DFT results

amorphous indium-zinc oxide (5:1 In:Zn), In atom (bonded to 5 O; 3.72 Å from the defect) at an O vacancy (charge +2; the missing O was bonded to 1 In and 2 Zn; nearest metals In at 2.4 Å, Zn at 2.4 Å, Zn at 2.7 Å, In at 3.6 Å and In at 3.7 Å)
functional: r2SCAN meta-GGA
remark: such values missed their lab check, which had only other elements; a learned potential made the glass
¹¹⁵In NMR quadrupolar coupling parameter C_Q: 228 MHz
electric field gradient asymmetry parameter: 0.43